Y<sub>3</sub>Ir<sub>2</sub>In<sub>4</sub> intermetallic in P-6; LDA; density of states within about 0.4 eV of the Fermi level: 0.581 states/eV per atom
InSn3 in I4/mmm; PBEsol (remark: doubtful); density of states within about 0.4 eV of the Fermi level: 0.493 states/eV per atom
TiS in P-6m2; r²SCAN; density of states within about 0.4 eV of the Fermi level: 0.274 states/eV per atom
Y2IrRh in P4/mmm; r²SCAN+rVV10; density of states within about 0.4 eV of the Fermi level: 0.391 states/eV per atom
niobium nickel arsenide Nb<sub>4</sub>NiAs in P4/mcc; r²SCAN+rVV10; density of states within about 0.4 eV of the Fermi level: 0.801 states/eV per atom
ordered BaMo<sub>0.5</sub>W<sub>0.5</sub>O<sub>3</sub> in Fm-3m; HSE06; density of states within about 0.4 eV of the Fermi level: 0.137 states/eV per atom; spin polarisation near the Fermi level: -99.78 %; largest spin moment on one atom: 2.103 μB
manganese zinc nitride MnZn<sub>2</sub>N<sub>3</sub> in Cmc2<sub>1</sub>; PBEsol (remark: not the ground state); density of states within about 0.4 eV of the Fermi level: 0.337 states/eV per atom; spin polarisation near the Fermi level: -20.83 %; largest spin moment on one atom: 1.381 μB
MgYRh intermetallic in Pnma, Zn at the Mg position, substituted fraction x = 1/8; r²SCAN+SOC; density of states within about 0.4 eV of the Fermi level: 0.486 states/eV per atom
Cu<sub>2</sub>Ag<sub>4</sub>Au<sub>2</sub>Al intermetallic in Cm; r²SCAN; density of states within about 0.4 eV of the Fermi level: 0.280 states/eV per atom; energy of mixing from Ag4Au4Al and Cu4Ag4Al in the Cm structure: -9.256 meV/atom
cerium palladium antimonide CePdSb<sub>2</sub> in P4/nmm, neutral vacancy on the Pd sublattice, supercell of 32 atoms; r²SCAN; density of states within about 0.4 eV of the Fermi level: 1.687 states/eV per atom
beta-W, substitutional Ca (12-fold site), substituted fraction x = 1/32; r²SCAN; density of states within about 0.4 eV of the Fermi level: 0.517 states/eV per atom
Hf<sub>3</sub>S<sub>5</sub>Te in P3m1; OFR2 (remark: doubtful); density of states within about 0.4 eV of the Fermi level: 0.191 states/eV per atom
titanium indium nitride Ti<sub>3</sub>InN<sub>2</sub> in P6<sub>3</sub>/mmc, neutral H in an interstitial position, supercell of 48 atoms; PBEsol; density of states within about 0.4 eV of the Fermi level: 0.494 states/eV per atom
Ag<sub>4</sub>CuIn intermetallic in P4/mmm, Pd at the Ag position (13-fold site), substituted fraction x = 1/16; PBEsol; density of states within about 0.4 eV of the Fermi level: 0.306 states/eV per atom
Hf<sub>3</sub>Se<sub>5</sub>Sn<sub>2</sub>Te<sub>5</sub> in P1; vdW-DF3-opt2; density of states within about 0.4 eV of the Fermi level: 0.252 states/eV per atom
titanium tungsten nitride Ti<sub>2</sub>W<sub>3</sub>N<sub>5</sub> in P-6m2, C at the N position (site 2 of 3), substituted fraction x = 1/20; HISS+SOC; density of states within about 0.4 eV of the Fermi level: 0.161 states/eV per atom
PtCo2Ru2Al5 in C2/m; r²SCAN; density of states within about 0.4 eV of the Fermi level: 0.822 states/eV per atom
RuPt intermetallic in P4/nmm, Zn at the Pt position, substituted fraction x = 1/16; r²SCAN+rVV10; density of states within about 0.4 eV of the Fermi level: 0.858 states/eV per atom
silver indium selenide AgInSe<sub>2</sub> in R-3m, Sn at the In position, substituted fraction x = 1/7; r²SCAN; density of states within about 0.4 eV of the Fermi level: 0.185 states/eV per atom
titanium niobium carbide Ti<sub>2</sub>Nb<sub>2</sub>C<sub>3</sub> in P-1; r²SCAN; density of states within about 0.4 eV of the Fermi level: 0.377 states/eV per atom
TiPtIn intermetallic in P-62m; WC; density of states within about 0.4 eV of the Fermi level: 0.676 states/eV per atom; spin polarisation near the Fermi level: 9.52 %; largest spin moment on one atom: 0.294 μB
ZrMnGa<sub>5</sub> intermetallic in P4/mmm, Al at the Ga position (12-fold site), substituted fraction x = 1/20; r²SCAN; density of states within about 0.4 eV of the Fermi level: 0.381 states/eV per atom; spin polarisation near the Fermi level: -8.04 %; net spin moment of the cell: 9.422 μB; largest spin moment on one atom: 2.754 μB
Nb4C2SiGe in P-6m2, P substituting for C, 1 in 8; OFR2; density of states within about 0.4 eV of the Fermi level: 0.386 states/eV per atom
Mo<sub>3</sub>Pt<sub>2</sub>Cu<sub>3</sub> intermetallic in P-4m2; optB86b-vdW; density of states within about 0.4 eV of the Fermi level: 0.667 states/eV per atom